Calculations on Au on Si's site in zinc-blende SiGe (F-43m) (an ordered alloy, charge +1, spin 1, about C1 symmetry, nucleus: Si with 4 Ge at 2.38 to 2.40 Å, 3.99 Å from the atom with the most spin) with DFT-HSE06 (remark: the ground state is unsure; the isotropic part lacks core polarization) yield an isotropic ²⁹Si hyperfine parameter A_iso of -4.25 MHz and a silicon-29 dipolar hyperfine coupling constant (A∥ − A_iso)/2 of -2.34 MHz.
With TASK on r2SCAN geometries, we obtain for diamond (Fd-3m) with Sb on 3.12% of the C sites (5.5×10²¹ cm⁻³) (periodic array of neutral dopants, at the undoped r2SCAN lattice, no spin-orbit coupling) (remark: not checked against measurements) a doped-to-undoped band velocity ratio at the Fermi surface, corrected for supercell band folding of 0.91, a band-unfolding weight on the Fermi surface of 83 %, a fraction of the band's weight on antimony at the Fermi surface of 18 % and a site-projected band weight at the Fermi surface (replaced atom, before doping) of 3.1 %.
Calculations on one Be interstitial in FSG (SiOF) with 7% F (q = +1, midgap Fermi level, mean over the most stable site in each supercell) with HSE06 on r2SCAN geometries (remark: not checked against measurements; the glass is a bond-switching model) yield a solution energy relative to a free Be atom of -2.06 eV.
Calculations on a Pd-on-Ga substitution (Pd_Ga) in wurtzite GaN (P6_3mc) (charge +1, spin 1, about C3v symmetry, nucleus: Ga with 4 N at 1.94 to 1.99 Å, 5.14 Å from the atom with the most spin) with DFT-HSE06 yield an e²qQ/h for ⁶⁹Ga of 10.2 MHz, an EFG asymmetry parameter η of 0.00 and a site spin magnetisation (Voronoi-cell integration) of 0.000 electrons.
With G0W0@ωB97X-D3(BJ)//ωB97X-D3(BJ), we obtain for gaseous CuO (name: copper monoxide) (remark: not checked against measurements) a binding energy of the occupied level numbered 13 from the HOMO, degenerate sets counted once of 25.8 eV and a binding energy of the occupied level numbered 14 from the HOMO, degenerate sets counted once of 28.0 eV.
With RPBE//rev-vdW-DF2, we obtain for AlH2(hfac)* → AlH2* + hfac* on the Cu(111) surface (hfac: hexafluoroacetylacetonate) (remark: a bond is so stretched that an adsorbate may be little more than its pieces; DFT didn't follow the whole path; the top lies below the separated reactants or products) a barrier height from the adsorbed reactant to the transition state of 2.09 eV.
Calculations on SF6 adsorbed on hydroxylated monoclinic HfO2(001), with 7.6 bridging OH per nm² (coverage 0.95 per nm², intact) with HSE06-D3//r2SCAN+rVV10 (remark: not checked against measurements) yield an Ead (negative values indicate attraction to the surface) of -0.32 eV.
With r2SCAN ΔSCF on HSE06 geometries, we obtain for an N atom (bonded to 4 Ga at 1.90 to 2.01 Å; 2.3 Å from the defect's centre; 6.0 Å into the GaN from the interface at the N face (000-1) of GaN) at interstitial H (charge -1; 4.6 Å into the GaN from the interface at the N face (000-1) of GaN) in a stack of Si3N4/GaN structure with polar interfaces (remark: atoms' shifts narrowly missed their lab check; one small model of the interface) a ΔBE(N 1s) vs. the interior average of defect-free GaN of -0.64 eV.
With optB88-vdW//rev-vdW-DF2, we obtain for the reaction SiH3CH3* → CH3* + SiH3* on Si-terminated tetragonal MoSi2(112) precovered with 3.6 (Cp) per nm² (1.65 nm² cell) (remark: the same calculation in rev-vdW-DF2 missed its lab check on clean surfaces' barriers; the layer rearranges into a higher form than its reference, and a lower one may exist; the barrier may be too high, as the path starts above the reactants' lowest state; the search may have missed a lower arrangement of the layer) a reverse activation energy relative to the separately adsorbed products of 2.60 eV.
Calculations on a C atom (in C7H9Ru; bonded to 3 C and Ru) of the adsorbed product of the step Ru(EtCp)2 → Ru(EtCp)* + EtCp* on Ir(111) slab with a p(2×2) array of O adatoms in threefold fcc positions (¼ monolayer) (0.98 nm⁻² coverage) with PBEsol ΔSCF on r2SCAN+rVV10 geometries (remark: its lab check passed, but had no case like this; the product may have lower forms) yield a C 1s binding energy (referenced to the Fermi level, calibrated to one measured line) of 284.79 eV.
Calculations on an O atom (bonded to 1 H at 0.99 Å and 3 Hf at 2.23 to 2.66 Å; bonded to the added H; 2.8 Å into the amorphous HfO2 from the electrode's outer plane) at H on O's site (1.9 Å into the amorphous HfO2 from the electrode's outer plane) in a stack of amorphous HfO2 between Pt(111) electrodes with r2SCAN ΔSCF (remark: atoms' shifts narrowly missed their lab check; one small model of the interface; the stack has a lower, rebuilt form; includes a wider rearrangement of the stack; atoms move off their sites; the oxide's binding energies are probably too high) yield an O 1s BE (vs. EF, calibrated to one measured line) of 530.60 eV.
Calculations on an unsupported (10-10) film with a thickness of 0.44 nm, made of trigonal Pt2Al3 (P-3m1) (conduction along [1-210] at 300 K, 4 layers of atoms, each face ending in aluminum) with RPBE on rescaled r2SCAN geometries (remark: not checked against measurements) yield a Sharvin conductance per unit width with EF shifted by -0.2 eV of 2.03 G₀/nm, a Sharvin conductance per unit width with EF shifted by -0.1 eV of 1.91 G₀/nm, a Sharvin conductance per unit width with EF shifted by +0.1 eV of 4.20 G₀/nm and a Sharvin conductance per unit width with EF shifted by +0.2 eV of 4.24 G₀/nm.
With r2SCAN+rVV10//rev-vdW-DF2, we obtain for the elementary step CH3NH2* → CH3NH* + H* on the Al/Cu-terminated η2-CuAl(001) surface, with cell axes ordered b < c < a (remark: the same calculation in rev-vdW-DF2 missed its lab check) a barrier height from the adsorbed reactant to the transition state of 1.22 eV and an ETS relative to the gas-phase reactant of -0.25 eV.
With r2SCAN+rVV10, we obtain for an N atom (in C6H19N3OTa; bonded to 2 C and Ta) of the adsorbed product of the step O-Ta(NMe2)4* + H2O → O-Ta(NMe2)3(OH)* + HNMe2 (earlier: Ta(NMe2)5 binds at O-H and loses NMe2 as HNMe2) on hydroxylated hexagonal La2O3(0001), with 10.0 OH per nm² (coverage 0.83 per nm²) (remark: one of several forms of this termination; the surface is metastable, as it has a lower form; the product may have lower forms) a distance from N to its nearest bonded C neighbour of 1.44 Å, a largest bonded N–C distance of 1.45 Å, a r(N-Ta) of 2.09 Å and a height above the topmost non-hydrogen atom of the adsorbate-free surface of 2.9 Å.
Calculations on the reaction La* + 3 Cl* + 3 H2O(g) → La vacancy + La(OH)3(g) + 3 HCl(g) at a top La atom (originally bonded to 8 Cl) on LaCl3(10-10) (A = 1.96 nm² per surface cell) with ωB97M-V//r2SCAN+rVV10 (remark: r2SCAN+rVV10 missed its lab check on which materials etch) yield an overall reaction energy per atom removed of 7.38 eV.
With r2SCAN molecular dynamics, we obtain for a recoiling Ga atom in GaSb (F-43m) (bonded to 4 Sb, 144-atom cell at 0 K, kicked about 3° off [110], 38° from pointing at a bonded neighbour, on a line that passes 0.2 Å from the Ga atom 4.3 Å ahead) (remark: not checked against measurements; from the kinematics of one head-on collision with a free atom) a kinematic threshold energy Eth of incident Xe ions for any lasting lattice damage of 8.75 eV and a minimum incident electron energy to transfer the threshold displacement energy (any surviving defect) of 209 keV.
Calculations on the ligand exchange reaction [Rh(H2O)6]³⁺ + C2H3O2⁻ → [Rh(C2H3O2)(H2O)5]²⁺ + H2O in water (ligand, in any protonation state: acetate) with PBE0-D3(BJ)/SMD//B3LYP-D4 with 12 explicit outer waters (remark: the same calculation in ωB97M-V/SMD missed its lab check; the method's mean absolute error on like measurements is 3.3 log units) yield a log10 of the association constant at 25 °C of 5.9.
With DFT-HSE06, we obtain for C_O-F complex near the a-HfO2/a-InGaZnO4 interface (in the amorphous InGaZnO4, 0.9 Å away from interface 1) (remark: one site in one model) a total spin magnetization in charge state 0 of 1 Bohr magnetons and a maximum Hirshfeld spin moment on a single atom (C), charge state 0 of 0.46 Bohr magnetons.
Calculations on a S–H defect pair (S_As–H_i) in zinc-blende GaAs (net spin moment: 0 μB for charge +2, 1 μB for charge +1, metastable defect configuration for charge +1) with DFT-r2SCAN (remark: one charge is never the lowest (negative U); the pair isn't bound at some charges; this method missed its lab check) yield an E(2+/+) - E_VBM of 0.66 eV and an E_CBM - E(2+/+) of 0.30 eV.
With LAK on r2SCAN geometries, we obtain for ZnO (P63mc) with Ti on 1.39% of the Zn sites (5.9×10²⁰ cm⁻³) (periodic array of neutral dopants, at the undoped r2SCAN lattice, no spin-orbit coupling) (remark: not checked against measurements) an rms electron–impurity matrix element times supercell volume at momentum transfer 0.40 Å⁻¹, 0.54 eV from the band edge of 59 eV Å³.
Calculations on an O atom (bonded to 3 Ga; 3.16 Å from the defect) at an O vacancy with two H 3.5 and 4.1 Å away (charge 0; as two H on metals; the missing O was bonded to 1 In and 2 Ga; the metals nearest to the vacant site are Ga at 2.0 Å, In at 2.0 Å, Ga at 2.3 Å, In at 3.0 Å and In at 3.5 Å) in amorphous ternary oxide containing indium and gallium in a mole ratio of 1 to 2 with LAK on r2SCAN geometries (remark: such values missed their lab check; a learned potential made the glass) yield a NQCC C_Q for ¹⁷O of 3.50 MHz.
Calculations on an O atom (bonded to 1 In, 1 Ga and 2 Zn; 3.78 Å from the defect) at an O vacancy (charge +2; the missing O was bonded to 4 Zn; nearest metals Zn at 2.1 Å, Zn at 2.6 Å, Zn at 2.8 Å, Zn at 2.9 Å and Ga at 3.5 Å) in a-InGaZnO (In:Ga:Zn = 1:3:6) with HSE06 on r2SCAN geometries (remark: such values missed their lab check; a learned potential made the glass) yield a NQCC C_Q for ¹⁷O of -2.97 MHz.
With DD-PBE0 on HSE06 geometries, we obtain for a S–vacancy defect pair (S_P–V_Ga) in zinc-blende GaP (F-43m) (charge 0, spin 1, about C3v symmetry, nucleus: Ga with 4 P at 2.36 to 2.37 Å, 4.63 Å from the atom with the most spin, mean of 3 alike) (remark: the isotropic part lacks core polarization) a gallium-69 contact hyperfine constant of -4.88 MHz and a dipolar hyperfine coupling T(⁶⁹Ga) (A∥ = A_iso + 2T) of -0.13 MHz.
With PBEsol on HSE06 geometries, we obtain for N on O's site next to interstitial H in α-quartz GeO2 (P3121) (charge +1, spin 1/2, about C1 symmetry) a total germanium spin population of -0.01 electrons, a total hydrogen spin population of 0.04 electrons, a total nitrogen spin population of 0.73 electrons and a total oxygen spin population of 0.24 electrons.
Calculations on SiCl(CH3)3 + PH3 → CH3Si(CH3)2PH2 + HCl (gas-phase protonolysis) with transition-state theory with Eckart tunneling on ωB97M-V//ωB97X-D3(BJ) (remark: this method missed its lab check on rates) yield a common logarithm of the limiting high-pressure reaction probability per collision at 100 °C of -26.6, a common logarithm of the limiting high-pressure reaction probability per collision at 200 °C of -21.8, a common logarithm of the limiting high-pressure reaction probability per collision at 300 °C of -18.6 and a common logarithm of the limiting high-pressure reaction probability per collision at 400 °C of -16.4.
Calculations on C on O's site with added F near the interface of amorphous SiO2 on amorphous InGaZnO4 (model 2) (3.7 Å into the amorphous InGaZnO4 from interface 1) with TASK (remark: one site in one model; shallow levels aren't counted; includes a wider rearrangement of the stack) yield a stable charge state at the a-InGaZnO4 VBM of 5 e and a stable charge state at the CBM of amorphous InGaZnO4 of 1 e.
Calculations on an In atom (bonded to 6 O; to 5 O without the defect; 2.86 Å from the defect) at interstitial H (charge -1; as a hydroxyl; nearest metals Ga at 2.4 Å, Ga at 2.8 Å, Zn at 2.8 Å, In at 2.9 Å and In at 3.1 Å) in amorphous In-Ga-Zn oxide (In:Ga:Zn = 2:3:1) with HSE06 on r2SCAN geometries (remark: such values missed their lab check, which had only other elements; a learned potential made the glass; it may ionize in a larger cell; metals trap two of the electrons, and in HSE06 such forms are almost never as stable as charge +1; includes a lasting rearrangement of the glass) yield a ¹¹⁵In quadrupolar coupling constant C_Q of 89 MHz.
With PBEsol on HSE06 geometries, we obtain for the model's only O atom bonded to two Al, one Ga and one In in the amorphous Al2O3 in a stack of a-Al2O3 on a-InGa3Zn2O8 (remark: atoms' shifts narrowly missed their lab check; one small model of the interface) an initial-state ΔEB(O 1s) relative to the mean EB inside amorphous Al2O3 of 0.62 eV.
Calculations on a Zr–vacancy defect pair (Zr_Ga–V_O) in β-Ga2O3 (on an Ga site with 6 O neighbours (mean 2.00 Å) and an O site with 4 Ga neighbours (mean 2.01 Å), total moment 1 μB at q = +2 and 0 μB at q = +1, metastable geometry at q = +2 and +1) with HISS (remark: one charge is never the lowest (negative U); the pair isn't bound at some charges; the host also self-traps holes; such barriers missed their lab check, and real ones can be far lower) yield a classical hole-capture energy barrier from the crossing of the configuration-coordinate curves, initial charge +1 of 0.64 eV and a hole capture barrier from Marcus theory (initial charge state +1) of 0.52 eV.
With r2SCAN+rVV10, we obtain for BCl3 on the bare silver (111) surface (molecularly adsorbed at 0.87 per nm²) a shortest nonbonded Cl···Ag distance between adsorbate Cl and surface Ag of 3.28 Å and a largest change in boron-chlorine bond length on adsorption of 0.003 Å.
Calculations on the band of the Si-O stretch of OH bonded to Si (mixed with the motion of the slab's own bonds; 4 modes per cell) at the reacting site after the step O-H* + SiMe3Cl → O-SiMe2Cl* + CH4 on α-cristobalite SiO2(101) surface with 4.9 single silanol groups per nm² (A_cell = 1.6 nm²) with rev-vdW-DF2 (remark: the product may have lower forms) yield an average length of the stretching bonds of 1.635 Å.
With HISS, we obtain for an O vacancy with added NH near the interface of Al2SiO5 on GaN(0001) (interface 1, GaN (0001) (Ga face)/amorphous Al2SiO5, d = 0.8 Å into the Al2SiO5) (remark: one site in one model; a lower structure may be missing; not checked against measurements) a passivation reaction energy (exothermic negative), exchanging atoms with N2 and H2 gas molecules, Fermi level at mid-gap of GaN of -0.60 eV and a passivation reaction energy (negative if exothermic) from NH3, releasing H2 (Fermi level at mid-gap of GaN) of 0.63 eV.